Computed values

Crystal, Symmetry, Functional, Bulk modulus [GPa]
TiSn2 intermetallic, Fddd, r2SCAN+rVV10, 77